With hybrid DFT (HSE06), we obtain for a neutral Pt-site vacancy in a sheet of Pt1 Se2 (36-atom simulation cell) an E_vac − E_VBM of 5.70 eV.
Calculations on Sb substituting for Mo (site 4 of 4) in Mo2S2SeTe [P3m1] (1 in 12) with PET-OMat-S (machine-learned potential) (remark: doubtful: it includes the strain energy of another functional's geometry) yield an energy of substitution of 4.11 eV.